DFT results

DFT-HSE06 predicts that interstitial H near the interface of amorphous HfO2 on amorphous In3GaZn2O8 (3.6 Å into the amorphous In3GaZn2O8 from interface 2, bonded to 1 O at charge +1, bonded to 1 In at charge -1) (remark: one site in one model; shallow levels aren't counted) has a charge state stable throughout the band gap of amorphous In3GaZn2O8 of 1 e. DFT-r2SCAN gives Sn substituting for In near the a-Al2O3/a-In3GaZn2O8 interface (2.4 Å into the a-In3GaZn2O8 from interface 1) (remark: one site in one model; shallow levels aren't counted) a charge state stable throughout the band gap of amorphous In3GaZn2O8 of 1 e.